DFT results

With ωB97M-V//ωB97X-D3(BJ), we obtain for gaseous GeHCl (name: chlorogermylene) a Ge 4p character of the orbital vacated on vertical ionization of 36 %, a Cl 3p character of the orbital vacated on vertical ionization of 23 %, a H 1s character of the orbital vacated on vertical ionization of 20 %, a Ge 4s character of the orbital vacated on vertical ionization of 18 % and an rms radius of the hole orbital for vertical ionization of 1.8 Å.

With r²SCAN, we obtain for an O atom (bonded to 3 In and 1 Zn; 3.34 Å from the defect) at interstitial H (charge +1; as a hydroxyl; nearest metals Zn at 2.4 Å, In at 2.5 Å, In at 2.7 Å, In at 2.7 Å and Zn at 3.6 Å) in amorphous InGaZnO4 of low density (5.24 g/cm³) (remark: such values missed their lab check; a learned potential made the glass) a ¹⁷O quadrupole coupling constant (C_Q) of -3.51 MHz and a ηQ of 0.85.

With scalar-relativistic ωB97M-V, we obtain for an isolated pair of neutral Mn and Ge atoms (lowest electronic state found, relative to the separate atoms) (remark: not checked against measurements) an E_int at R = 0.6 Å of 695.6 eV, an E_int at R = 0.7 Å of 415.3 eV, an E_int at R = 0.8 Å of 257.5 eV, an E_int at R = 0.9 Å of 160.2 eV, an E_int at R = 1 Å of 100.2 eV and an E_int at R = 1.1 Å of 63.72 eV.

Calculations on monolayer MoS2 with 5.7 × 10¹⁴ cm⁻² of its sulfur atoms replaced by chlorine (1.40 nm² surface cell) with r2SCAN+rVV10 (remark: a rebuilt layer, which a real surface needn't reach) yield a total number of ruptured back bonds in the cell of 8.

With binary-encounter-Bethe (BEB) theory on Hartree-Fock orbitals with an ωB97M-V threshold, we obtain for gaseous CH2FCH2F (name: 1,2-difluoroethane) (remark: not checked against measurements) a Maxwellian EII rate coefficient at kT_e = 2 eV of 2.9e-17 m³/s, a Maxwellian EII rate coefficient at kT_e = 3 eV of 3.9e-16 m³/s, a Maxwellian EII rate coefficient at kT_e = 5 eV of 3.9e-15 m³/s and a Maxwellian EII rate coefficient at kT_e = 10 eV of 2.9e-14 m³/s.

With transition-state theory on HSE06-D3(BJ)//r2SCAN+rVV10, we obtain for (cyclopentadienyl)tris(dimethylamido)hafnium adsorbed on a full inhibitor layer of HCOOH (bound by HCOOH + OH* → CHO2* + H2O; 4.1 per nm²) on a-SiO2 with a surface OH coverage of 4.1 per nm² (1.45 nm² supercell) (remark: not checked against measurements; one patch of a glass that a learned potential made; the slab has a lower form; with estimated vibrations) a log10 of the molecular desorption rate constant in s⁻¹ at 150 °C of 12.2.

Calculations on gaseous IrF3(NH2) (name: amidotrifluoroiridium) with ωB97M-V without VV10//ωB97X-D3(BJ) yield a μ of 4.59 D.

Calculations on an isolated pair of neutral K and Ni atoms (lowest electronic state found, classical scattering by the repulsive part of the potential, K striking Ni at rest, by laboratory energy) with scalar-relativistic r2SCAN (remark: not checked against measurements) yield a Sn at 167 eV of 242 eV Å², a Sn at 500 eV of 438 eV Å², a Sn at 1666 eV of 789 eV Å² and a Sn at 4998 eV of 1150 eV Å².

With HSE06, we obtain for the H_i–H_i center in monoclinic hafnia (P21/c, no. 14) (charge +1, spin 1/2, about C1 symmetry, nucleus: Hf with 7 O at 2.05 to 2.26 Å, 5.64 Å from the atom with the most spin) (remark: hardly checked against measurements for such a metal; this charge is never the stable one; the orbital term is left out, and may be large; the isotropic part lacks core polarization) a principal component of A(¹⁷⁷Hf) with the smallest absolute value of 14.7 MHz, a ¹⁷⁷Hf HFC principal value Aii (second largest in magnitude) of 15.7 MHz and a ¹⁷⁷Hf HFC principal value Aii (greatest in magnitude) of 16.1 MHz.

Calculations on ZnCl adsorbed on Cu(111) with RPBE//rev-vdW-DF2 (remark: the same calculation in rev-vdW-DF2 missed its lab check) yield a reaction energy of formation from solid zinc, gaseous HCl and gaseous H2 of -1.17 eV.

With r2SCAN on PBEsol geometries, we obtain for substitutional Os (Mo site) at the 1/2⟨111⟩ dislocation of edge character in Mo (molybdenum) (Im-3m, no. 229) (1/2⟨111⟩(110) slip system, dislocation line along ⟨112⟩, one defect every 7.7 Å along the dislocation) (remark: this method missed its lab check in other metals) a binding energy to the dislocation (positive = attractive) of 0.79 eV.

With HISS, we obtain for a Si_N center in GaN (gallium nitride) (spin-polarized, total moment 0 μB at charge state +5 and 1 μB at charge state +4) (remark: it has rearranged away from the named sites; one charge is never the lowest (negative U); the same atoms are lower as another defect; an unsure charge correction; the carrier changes its orbital on the way; from an extrapolated curve; such barriers missed their lab check, and real ones can be far lower) a classical electron trapping barrier from configuration-coordinate potential energy curves, defect charge +5 before capture of 2.07 eV.

With r²SCAN, we obtain for 1/2[1-10](111) slip in InP (indium phosphide) (F-43m, no. 216) (shuffle-type slip plane) a slip vector magnitude of 4.177 Å.

With r2SCAN+rVV10, we obtain for the reaction SiHCl3(g) → SiHCl2* + Cl* (dissociative adsorption) at the two atoms of one dimer (bare Ge and bare Ge) on (001)-(2×1) surface of Si0.5Ge0.5 strained to silicon (−2.0%), hydrogen-terminated away from the reaction site (2.36 nm² surface cell) (remark: not checked against measurements; one random arrangement of the alloy) a pre-reaction adsorption energy, negative when bound of -0.44 eV and an energy of reaction, from isolated reactants to product of -1.62 eV.

Calculations on the gas-phase dissociative electron attachment e⁻ + BH(NMe2)2 → BH(NMe2) + NMe2⁻ with B2GP-PLYP-D3(BJ)//ωB97X-D3(BJ) (remark: not checked against measurements) yield a thermochemical threshold at 0 K of 4.29 eV.

Calculations on polar Pca2₁ Hf0.5Zr0.5O2 containing Er on 12.5% of cation sites together with compensating O-site vacancies on 3.12% of O sites (zero pressure, one Hf14Zr14Er4O62 SQS) with r2SCAN+rVV10 yield a CN_eff(O) of 3.4 and an average length of bonds to O of 2.144 Å.

With r2SCAN ΔSCF, we obtain for Sn on Ge's site next to interstitial H in diamond-cubic Ge (Fd-3m) (at the measured lattice, charge -1, atom: Ge with 1 H at 1.66 Å, 3 Ge at 2.43 Å and 1 Sn at 2.81 Å, 1.7 Å from the defect) (remark: such values missed their lab check; one k-point can split like atoms by about 0.3 eV) a Ge 2p XPS chemical shift relative to the defect-free host of -0.50 eV, a Ge 2p initial-state CLS vs. defect-free bulk of -0.53 eV and a final-state contribution to the Ge 2p core-level shift relative to the perfect crystal of 0.03 eV.

With B2GP-PLYP-D3(BJ)//ωB97X-D3(BJ), we obtain for the dissociation of C2F3Br into CFBrCF and F in the gas phase (parent molecule: bromotrifluoroethylene) (remark: not checked against measurements) a bond dissociation energy (BDE) at 0 K of 5.35 eV.

Calculations on one H2O molecule in amorphous La2O3 (at one cell's lowest site, centred 2.64 Å from the nearest atom of the undisturbed glass, closest contact H to O 1.54 Å) with PBE0-D3(BJ) on r2SCAN+rVV10 geometries (remark: not checked against measurements; a learned potential made the glass; for the intact gas, which may also react with the glass; a structure isn't fully relaxed) yield a dissolution energy (referenced to the free gas, negative if favorable) of -1.45 eV.

Calculations on the reaction O-H* + Ru(tmm)(CO)3 → O-Ru(CO)3(tmm·H)* (Ru(tmm)(CO)3 = tricarbonyl(trimethylenemethane)ruthenium) at a full inhibitor layer of aniline (bound by aniline + OH* → C6H6N* + H2O; 2.3 per nm²) on hydroxylated monoclinic ZrO2(-111), with 4.5 bridging OH per nm² (1.33 nm² cell) with r2SCAN+rVV10 (remark: not checked against measurements) yield a reaction energy from the separated reactants to the adsorbed products of 0.18 eV.

Calculations on a Mg_Al center in B3 aluminum phosphide (net charge -1 e) with r²SCAN yield an onsite force constant Φii of the magnesium atom along any direction of 7.8 eV/Å².

With r²SCAN, we obtain for a V_Si center in HfSi2 (hafnium disilicide) (Cmcm, no. 63) (Si site, Wyckoff 4c, nearest neighbor Si, dNN = 2.58 Å) a point-defect relaxation volume from a 216-site supercell calculation of -2.9 Å^3 and a minimum distance between the vacant lattice site and Si of 2.55 Å.

Calculations on CCHC(O)CHC* → CCHCO* + CHC* on Ru(0001) with RPBE//rev-vdW-DF2 (remark: not checked against measurements) yield a reaction energy with each species adsorbed separately of 0.14 eV.

With RPBE//rev-vdW-DF2, we obtain for surface-bound C2H5 on the (111) facet of rhodium (surface cell area 1.01 nm²) an average formation energy per adsorbate at a coverage of 7.0 nm⁻², relative to gas-phase CH4 and H2 of 2.21 eV, an average formation energy per adsorbate at a coverage of 7.9 nm⁻², relative to gas-phase CH4 and H2 of 2.48 eV and an average formation energy per adsorbate at a coverage of 8.9 nm⁻², relative to gas-phase CH4 and H2 of 2.77 eV.

With scalar-relativistic LDA, we obtain for a two-atom system of uncharged Mg and Te in free space (lowest-lying state found, measured from the free-atom dissociation limit) (remark: not checked against measurements) an E_int at R = 0.6 Å of 691.6 eV, an E_int at R = 0.7 Å of 429.3 eV, an E_int at R = 0.8 Å of 265.3 eV, an E_int at R = 0.9 Å of 164.0 eV, an E_int at R = 1 Å of 103.6 eV and an E_int at R = 1.1 Å of 67.30 eV.

With PBE0-D3(BJ)//ωB97X-D3(BJ) (ωB97X-V for some structures), we obtain for an intermediate of the gas-phase oxidative addition MoCp(CO)(NO) + CH4 → MoH(CH3)Cp(CO)(NO) (S = 0, new bonds formed and old bonds not yet broken) (remark: not checked against measurements) an enthalpy relative to the separated reactants at 298 K of -48.9 kJ/mol.

With transition-state theory on RPBE with r2SCAN+rVV10's prefactor, we obtain for an isolated Ru adatom on W(110) with 25% Ta in the top layer (remark: not checked against measurements; the added element's arrangement is assumed) a per-path rate constant for hopping in the lowest-barrier direction at 25 °C of 2.3e-07 s⁻¹, a per-path rate constant for hopping in the lowest-barrier direction at 100 °C of 0.0015 s⁻¹, a per-path rate constant for hopping in the lowest-barrier direction at 250 °C of 33 s⁻¹ and a per-path rate constant for hopping in the lowest-barrier direction at 400 °C of 8400 s⁻¹.

Calculations on the tetragonal (P42/nmc) phase of ZrO2 doped with Sc on 6.25% of cation sites, with 1.56% of the O sites vacant for charge compensation (epitaxially strained to the (111) plane of the polar phase at 0% biaxial strain, in its own lowest-energy orientation, single Zr30Sc2O63 SQS) with r2SCAN+rVV10 yield a density of 5.938 g cm⁻³ and an effective polar phonon frequency of 218 cm^-1.

With CCSD(T)//PBE0-D3(BJ), we obtain for the gas-phase reaction BCl2(dmae) → BCl2 + dmae (dmae: 2-dimethylaminoethoxo) (remark: not checked against measurements) a bond dissociation energy at 298 K (as an enthalpy) of 633.9 kJ/mol.

Calculations on the MoOCl2 + CH3Cl abstraction channel of the gas-phase MoOCl3 + CH3 reaction with transition-state theory with Eckart tunneling on ωB97M-V//ωB97X-D3(BJ) (remark: not checked against measurements) yield a log10 k at 100 °C (high-pressure limit, k in cm³ molecule⁻¹ s⁻¹) of -17.7, a log10 k at 200 °C (high-pressure limit, k in cm³ molecule⁻¹ s⁻¹) of -16.8, a log10 k at 300 °C (high-pressure limit, k in cm³ molecule⁻¹ s⁻¹) of -16.1 and a log10 k at 400 °C (high-pressure limit, k in cm³ molecule⁻¹ s⁻¹) of -15.6.

With HSE06, we obtain for vanadium (V, which isn't a vacancy) on Ti's site in anatase TiO2 (I41/amd) (in its lowest form at each charge) (remark: the supercell may bias an open shell's anisotropy; not checked against measurements) a CTL (0/-1) referenced to the valence band edge, cell volume changed hydrostatically by -1.5% of 3.048 eV, a defect level E(0/-1) − Ev, (001) biaxial strain of -2% of 3.226 eV and a Fermi level above EV at which the stable charge state changes between 0 and -1, for the lowest-energy defect orientation at -1% strain under uniaxial stress along [100] of 3.051 eV.

With r2SCAN+rVV10, we obtain for one Ag atom on free-standing monolayer h-BN with a four-atom hole (one N and its three neighbours) whose 6 rim atoms are replaced by O (remark: this method missed its lab check) an Eb at the lowest-energy site, relative to the free atom (positive = bound) of 0.45 eV, an energy at the penetration transition state, referenced to the free atom of 0.36 eV, an energy relative to bulk Ag at its deepest site of 2.72 eV, a formation energy of the pass-through transition state, referenced to bulk Ag of 3.53 eV, a most favourable site energy, adatom on the perfect sheet taken as zero of -0.15 eV and an energy of the penetration transition state referenced to the adatom on the pristine sheet of 0.66 eV.